Calculated properties

SnSi5 (No. 156) | LDA | V/N: 21.5 Å^3/atom
Pb3MgHg2Te6 (No. 65) | MACE-MPA-0 (machine-learned potential) (remark: without LO-TO splitting) | highest Γ-point phonon frequency: 199 cm-1
Co5Pd2Ni5 (No. 12), under biaxial strain of -2% in the (010) plane | PET-OMat-S (machine-learned potential) | E_strain: 7.444 meV/atom | mean in-plane stress (negative in compression): -5.374 GPa
Au2Ag3 (No. 10) | SevenNet-l3i5 (machine-learned potential) | Debye temperature from elastic wave velocities: 158.2 K
Zr8W (I4/mmm) | PBEsol (remark: without LO-TO splitting) | highest Γ-point phonon frequency: 187 cm-1
Ta15Ru (No. 221), P = 10 GPa | r²SCAN | unit cell dimension a: 6.480 angstrom | density ρ: 17.18 g/cm^3 | average nearest-neighbour interatomic distance: 2.785 angstrom | shortest Ru–X distance (X in the first shell): 2.763 angstrom | maximum first-shell Ru–neighbour separation r_max: 2.763 angstrom | volume change: -4.255 %
WGaI6 (No. 216) | SOGGA | average DOS within approximately ±0.2 eV of the Fermi level: 0.749 states/eV per atom
Ta4Au (No. 69) | MACE-MPA-0 (machine-learned potential) | Voigt–Reuss–Hill shear modulus: 54.92 GPa | E_VRH: 150.9 GPa | ν (Hill average): 0.374 | longitudinal acoustic velocity (polycrystalline average): 4.021 km s⁻¹ | transverse elastic wave velocity in the polycrystal: 1.806 km s⁻¹ | Debye temperature from elastic wave velocities: 230.7 K
HfS3 (hafnium trisulfide) (No. 11) | GLLB-SC | hole effective mass (harmonic mean over directions): 0.968 m_e
IrCoNi2Al4 (I4mm) | PET-OMat-S (machine-learned potential) | lowest zone-center optical phonon frequency (negative if imaginary): 126.9 cm-1
IrGe4 (No. 152) | PET-OMat-S (machine-learned potential) | V/N: 18.0 Å^3/atom
ordered Sn3Te0.5Se0.5 (No. 25), under biaxial strain of +1.6% in the (010) plane | PET-OMAD-S (machine-learned potential) | V/N: 28.6 Å^3/atom